Relaxed structures from a DFT study of Hf on La's site next to Zr on La's site in La2O3 (P-3m1)

They can include metastable forms, forms that only their symmetry keeps from distorting, and reference structures, such as a clean host or a free molecule. Many lattices were held, and may come from another functional. Learned potentials proposed many of the starting structures, and made any amorphous part.

A supercell with the defect (1 Hf, 46 La, 72 O and 1 Zr atoms, charge +1, net moment 1 μB), relaxed in HSE06:
120
Lattice="0 13.6321 0 11.8057 -6.816 0 0 -6.816 -12.254" pbc="T T T"
O 7.839 -6.824 -12.223
O 9.828 -3.43 -12.231
O 7.897 -0.009 -12.221
O 0.071 0.128 -12.213
O 3.865 0.13 -12.213
O 5.91 3.388 -12.233
La 9.896 -7.943 -10.778
La 7.822 -4.624 -10.76
La 5.847 -1.125 -10.778
La 7.92 2.192 -10.76
La 6.002 -8.023 -10.74
La 0.064 -4.537 -10.656
La 3.872 -4.537 -10.656
La 11.762 -4.509 -10.747
La 9.739 -1.208 -10.741
La 1.968 -0.939 -10.718
La 3.979 2.309 -10.746
La 1.968 5.718 -10.686
O 7.937 -9.152 -10.187
O 7.804 -2.337 -10.185
O 5.805 -5.736 -10.101
O 9.812 -5.683 -10.123
O 0.078 -2.243 -10.119
O 3.859 -2.242 -10.119
O 11.772 -2.217 -10.115
O 5.929 1.135 -10.121
O 9.936 1.079 -10.103
O 1.968 1.259 -10.07
O 3.969 4.601 -10.112
O 1.968 -5.692 -9.869
O 9.815 -7.985 -8.422
O 5.927 -1.168 -8.421
O 5.981 -7.988 -8.341
O 7.765 -4.566 -8.342
O 11.788 -4.532 -8.288
O 9.76 -1.173 -8.342
O 1.968 -1.009 -8.285
O 3.953 2.285 -8.286
O 7.978 2.25 -8.343
O 1.968 5.633 -8.238
O 0.037 -4.492 -8.109
O 3.898 -4.49 -8.108
La 9.786 -5.699 -7.67
La 7.826 -2.319 -7.666
La 5.956 1.119 -7.669
La 7.915 4.497 -7.666
La 11.792 -8.963 -7.612
La 5.862 -5.73 -7.633
La 11.75 -2.274 -7.647
La 3.95 -2.146 -7.612
La 9.879 1.084 -7.633
La 1.967 1.214 -7.599
La 3.991 4.544 -7.647
La 1.967 7.852 -7.558
O 11.335 -6.82 -6.251
O 4.407 -0.004 -6.251
O 11.746 -0.137 -6.167
O 3.995 6.681 -6.167
O 7.861 -6.818 -6.087
O 9.758 -3.415 -6.145
O 7.882 -0.001 -6.087
O 1.965 3.385 -6.078
O 5.987 3.401 -6.146
O 5.915 -3.293 -6.022
O 9.827 3.525 -6.02
O 1.966 -2.902 -5.845
O 1.968 0.621 -4.867
La 0.051 2.118 -4.689
La 3.884 2.116 -4.689
La 9.789 -7.894 -4.615
La 7.872 -4.51 -4.579
La 3.932 -4.431 -4.566
La 5.953 -1.078 -4.616
La 9.86 -1.146 -4.582
La 7.87 2.306 -4.579
La 1.967 5.582 -4.613
La 5.882 5.669 -4.582
La 0.004 9.203 -4.565
Zr 1.968 -1.371 -4.387
O 1.968 7.921 -4.095
O 0.067 -2.063 -3.961
O 3.868 -2.064 -3.963
O 9.869 1.158 -3.951
O 5.873 7.974 -3.952
O 9.858 -5.611 -3.877
O 11.799 -2.392 -3.944
O 7.894 -2.252 -3.871
O 5.884 1.205 -3.879
O 3.942 4.423 -3.947
O 7.847 4.565 -3.871
O 1.968 -0.716 -2.325
O 0.371 2.042 -2.313
O 3.564 2.042 -2.314
O 11.766 2.33 -2.203
O 1.968 5.645 -2.152
O 3.975 9.146 -2.206
O 7.897 -4.547 -2.12
O 9.9 -1.158 -2.109
O 5.856 -1.117 -2.074
O 7.844 2.269 -2.122
O 5.841 5.658 -2.111
O 9.885 5.699 -2.07
La 0.024 4.404 -1.585
La 3.911 4.402 -1.586
La 1.968 8.002 -1.592
La 9.931 -5.647 -1.532
La 7.846 -2.257 -1.502
La 3.808 -2.208 -1.548
La 5.812 1.169 -1.532
La 9.843 1.156 -1.517
La 7.894 4.559 -1.502
La 5.898 7.971 -1.517
La 0.128 11.425 -1.547
Hf 1.968 1.132 -1.264
O 10.081 -3.537 -0.113
O 0.432 0.221 -0.093
O 3.504 0.221 -0.093
O 1.968 2.925 -0.104
O 5.66 3.278 -0.115
O 1.969 10.4 -0.093
